Simulation summary

We ran DFT (r2SCAN) on Ti3N2S (P63/mmc) and found that its real part ε1 of the complex permittivity for 633 nm light is -17 and its ε2 at 633 nm is 12. We ran DFT (r2SCAN) on Ca2Zn3Al6 (P-62m) and found that its real part ε1 of the complex permittivity for 633 nm light is 14 and its ε2 at 633 nm is 38.